First-principles data

| formula | space group | system | lab value | theory | result |
|---|---|---|---|---|---|
| Ta₂Ni₄O₉ | P3̄c1 | - | - | r2SCAN | mass per unit volume 7.83 g/cm^3; signed distance to the hull of all other phases (positive above) 19 meV per atom; cohesive energy (E_coh) 6.07 eV/atom |
| Pd₄₀Mg₈Sb₇P | I4/mmm | - | - | r2SCAN | mass per unit volume 9.51 g/cm^3; signed distance to the hull of all other phases (positive above) 9 meV per atom; cohesive energy (E_coh) 4.06 eV/atom; density of states at the Fermi energy 0.25 per eV per atom |
| WRu₃Ba₁₂O₂₈ | P1̄ | - | - | r2SCAN | mass per unit volume 6.00 g/cm^3; signed distance to the hull of all other phases (positive above) 125 meV per atom; cohesive energy (E_coh) 5.14 eV/atom |
| In3SnO6 | R-3 | - | - | r2SCAN | mass per unit volume 6.88 g/cm^3; signed distance to the hull of all other phases (positive above) 107 meV per atom; cohesive energy (E_coh) 4.45 eV/atom; density of states at the Fermi energy 0.09 per eV per atom |
| Cu8Be15InGa8Te32 | P-4 | - | - | HSEsol | mass per unit volume 5.66 g/cm^3; signed distance to the hull of all other phases (positive above) 40 meV per atom |
| Al₂InNi₅ | I4/mmm | - | - | r2SCAN | mass per unit volume 7.88 g/cm^3; signed distance to the hull of all other phases (positive above) 77 meV per atom; cohesive energy (E_coh) 4.47 eV/atom; density of states at the Fermi energy 0.57 per eV per atom |
| ScBa₂O₄ | I4/mmm | - | - | r2SCAN | mass per unit volume 5.48 g/cm^3; signed distance to the hull of all other phases (positive above) 57 meV per atom; cohesive energy (E_coh) 5.78 eV/atom; density of states at the Fermi energy 0.62 per eV per atom |
| Cs₆OCl₄ | R3̄c | - | - | r²SCAN+rVV10 | mass per unit volume 3.86 g/cm^3; signed distance to the hull of all other phases (positive above) 7 meV per atom; cohesive energy (E_coh) 3.19 eV/atom |
| GaAg₂BSe₄ | I4̄ | - | - | r2SCAN | mass per unit volume 5.78 g/cm^3; signed distance to the hull of all other phases (positive above) 29 meV per atom; cohesive energy (E_coh) 3.44 eV/atom |
| chalcopyrite AgGaS2 | I-42d | - | density = 4.58 g/cm³ | r2SCAN | mass per unit volume 4.66 g/cm^3; signed distance to the hull of all other phases (positive above) -71 meV per atom; cohesive energy (E_coh) 3.54 eV/atom |
| U₂YO₇ | I4 | - | - | r2SCAN | mass per unit volume 9.12 g/cm^3; signed distance to the hull of all other phases (positive above) 127 meV per atom; cohesive energy (E_coh) 6.94 eV/atom |
| BaSiN₂ | Cmce | - | - | r2SCAN | mass per unit volume 5.27 g/cm^3; signed distance to the hull of all other phases (positive above) -133 meV per atom; cohesive energy (E_coh) 5.44 eV/atom |
| V₃GdO₉ | C2/c | - | - | r²SCAN+rVV10 | mass per unit volume 3.19 g/cm^3; signed distance to the hull of all other phases (positive above) 77 meV per atom; cohesive energy (E_coh) 6.23 eV/atom |
| TbAl | Cmcm | no spin | TbAl (Pbcm): density = 6.621 g/cm³ (X-ray density) | r2SCAN | mass per unit volume 6.21 g/cm^3; density of states at the Fermi energy 0.989 per eV per atom |
| MgCaSiO₄ olivine | - | - | density = 3.04 g/cm³ (olivine, from X-ray cell) | r2SCAN | mass per unit volume 3.07 g/cm^3; signed distance to the hull of all other phases (positive above) -14 meV per atom; cohesive energy (E_coh) 6.04 eV/atom |
| Zn₂K₂O₃ | P2₁/c | - | - | r2SCAN | mass per unit volume 4.11 g/cm^3; signed distance to the hull of all other phases (positive above) 1 meV per atom; cohesive energy (E_coh) 3.41 eV/atom |
| Cu₄Sc₃Si₄ | Immm | - | - | r²SCAN+rVV10 | mass per unit volume 5.12 g/cm^3; signed distance to the hull of all other phases (positive above) -35 meV per atom; cohesive energy (E_coh) 5.07 eV/atom; density of states at the Fermi energy 0.20 per eV per atom |
| WMnCu₆Se₈ | F4̄3m | - | - | r²SCAN+rVV10 | mass per unit volume 6.13 g/cm^3; signed distance to the hull of all other phases (positive above) 13 meV per atom; cohesive energy (E_coh) 4.00 eV/atom; density of states at the Fermi energy 0.12 per eV per atom |
| BeZnGe₂N₄ | I4̄ | - | - | r²SCAN+rVV10 | mass per unit volume 5.60 g/cm^3; signed distance to the hull of all other phases (positive above) 36 meV per atom; cohesive energy (E_coh) 4.67 eV/atom |
| InHgCuTe₃ | Cm | - | - | r²SCAN+rVV10 | mass per unit volume 6.70 g/cm^3; signed distance to the hull of all other phases (positive above) 4 meV per atom; cohesive energy (E_coh) 2.76 eV/atom; density of states at the Fermi energy 0.00 per eV per atom |
| CaIn2S4 | Pnma | - | CaIn2S4 (spinel, Fd-3m): density = 4.1 g/cm³ | r²SCAN+rVV10 | mass per unit volume 4.41 g/cm^3; signed distance to the hull of all other phases (positive above) -4 meV per atom; cohesive energy (E_coh) 4.10 eV/atom |
| InLiGeSe₄ | I4̄ | without spin polarization | - | r²SCAN+rVV10 | mass per unit volume 4.73 g/cm^3; cohesive energy (E_coh) 3.45 eV/atom |
| GaPtBa₂ | Amm2 | - | - | r²SCAN+rVV10 | mass per unit volume 7.05 g/cm^3; signed distance to the hull of all other phases (positive above) 44 meV per atom; cohesive energy (E_coh) 4.07 eV/atom; density of states at the Fermi energy 0.91 per eV per atom |
| Ir₂UGe₂ | P4/nmm | without spin polarization | - | r2SCAN | mass per unit volume 14.61 g/cm^3; cohesive energy (E_coh) 5.99 eV/atom; density of states at the Fermi energy 0.849 per eV per atom |
| Al₃₅WAs₁₈P₁₈ | Pm | - | - | r²SCANh | mass per unit volume 3.24 g/cm^3; signed distance to the hull of all other phases (positive above) 57 meV per atom |
| AlCu₅ | C2/m | - | - | r2SCAN | mass per unit volume 8.06 g/cm^3; signed distance to the hull of all other phases (positive above) 8 meV per atom; cohesive energy (E_coh) 3.97 eV/atom; density of states at the Fermi energy 0.30 per eV per atom |
| Zr6Ta6F | Fd-3m | no spin | - | r2SCAN | mass per unit volume 10.77 g/cm^3; cohesive energy (E_coh) 6.70 eV/atom; density of states at the Fermi energy 1.02 per eV per atom |
| Fe4Co8Ga3Si | R-3m | - | - | r2SCAN | mass per unit volume 8.58 g/cm^3; signed distance to the hull of all other phases (positive above) -2 meV per atom; cohesive energy (E_coh) 4.66 eV/atom; density of states at the Fermi energy 0.23 per eV per atom |
| SnIr₂Tb₂ | C2/c | - | - | r2SCAN | mass per unit volume 12.64 g/cm^3; signed distance to the hull of all other phases (positive above) -12 meV per atom; density of states at the Fermi energy 0.65 per eV per atom |
| PtSe | P4₂/mmc | - | - | r²SCAN+rVV10 | mass per unit volume 10.66 g/cm^3; cohesive energy (E_coh) 4.75 eV/atom |
| fcc La | Fm-3m | - | density = 6.19 g/cm³ (β (fcc, A1), phase stable above 310 C); La (P63/mmc): cohesive energy = 4.49 eV per atom (0 K) | r2SCAN | mass per unit volume 6.24 g/cm^3; signed distance to the hull of all other phases (positive above) 12 meV per atom; cohesive energy (E_coh) 3.92 eV/atom; density of states at the Fermi energy 1.97 per eV per atom |
| GaN | - | - | density = 6.15 g/cm³ (wurtzite), cohesive energy = 4.53 eV per atom (wurtzite) | r²SCAN+rVV10 | mass per unit volume 6.15 g/cm^3; cohesive energy (E_coh) 4.63 eV/atom |